DFT results

HSE06-D3(BJ) on r²SCAN+rVV10 geometries run on parallel bilayer of GaSe-type AlTe on InSe in AbbA AbbA stacking, sites lettered from the bottom, anions in capitals, strained to a common lattice (remark: not checked against measurements) finished: potential step ΔV (upper minus lower vacuum) = 41.6 mV